First-principles data

| Crystal | Case | Theory | Remark | Mean Si-N nearest-neighbour distance for bonds between added atoms and the substrate [angstrom] |
|---|---|---|---|---|
| N/CoSi$_{2}$(100), Si-terminated, CaF2-type substrate, one adsorbed N atom per cell | slab supercell with a 113 Å² surface area per side | r²SCAN | the bare face reconstructs in this cell | 1.80 |